Simulation summary

optB88-vdW run on L12 Ag3Au (space group Pm-3m) (remark: doubtful: it includes the strain energy of another functional's geometry) finished: formation energy = -0.05 eV/atom
r2SCAN run on SnSi3Ge4 (space group P3m1) (remark: doubtful: it includes the strain energy of another functional's geometry) finished: formation energy = 0.09 eV/atom
r2SCAN+rVV10 run on orthorhombic Si3C2 (space group Imm2, No. 44) (remark: doubtful: it includes the strain energy of another functional's geometry) finished: formation energy = 0.47 eV/atom
rev-vdW-DF2 run on trigonal TiWS3Se (space group P3m1, No. 156) finished: formation energy = -1.04 eV/atom
PBE run on tetragonal cadmium zinc nitride (Cd2ZnN2) (space group I4/mmm, No. 139) finished: formation energy = 0.30 eV/atom
r2SCAN run on tetragonal potassium scandium hafnium oxide (KScHf2O6) (space group P4/mmm, No. 123) finished: formation energy = -3.19 eV/atom
rev-vdW-DF2 run on hexagonal BN (space group P-6m2, No. 187) finished: formation energy = 1.17 eV/atom [experiment: BN (phase not stated): formation enthalpy -254.4 kJ/mol (298 K)]
PBE run on tetragonal gallium silver telluride (GaAgTe2) (space group P-421m, No. 113) finished: formation energy = -0.07 eV/atom [experiment: GaAgTe2 (I-42d): formation enthalpy -140.2 kJ/mol, or -0.3633 eV/atom]
PBE run on Ru2PdIrSi2 (space group P-6m2) finished: formation energy = -0.28 eV/atom
MACE-MPA-0 (machine-learned potential) run on tetragonal Be-Mn-Co-Zn compound Be3MnCoZn3 (space group P-4m2, No. 115) finished: formation energy = -0.02 eV/atom
SevenNet-0 (machine-learned potential) run on SnGeSi2O8 (space group C2/m) finished: formation energy = -2.07 eV/atom
PBEsol run on orthorhombic bismuth tantalum oxide (BiTaO4) (space group Cmmm, No. 65), started as Cmmm finished: formation energy = -2.10 eV/atom
PBE run on orthorhombic zinc manganese nitride (Zn2Mn2N) (space group Cmmm, No. 65) finished: formation energy = 0.29 eV/atom
PBE+D3(BJ) run on trigonal lead aluminum titanium oxide (PbAl2TiO6) (space group P-3m1, No. 164) finished: formation energy = -2.42 eV/atom
PBE run on tetragonal niobium zirconium oxide (NbZr2O6) (space group I4/mmm, No. 139) finished: formation energy = -3.02 eV/atom
PBEsol run on monoclinic sodium lithium fluoride (Na5LiF6) (space group C2/m, No. 12) (remark: doubtful: it includes the strain energy of another functional's geometry) finished: formation energy = -2.72 eV/atom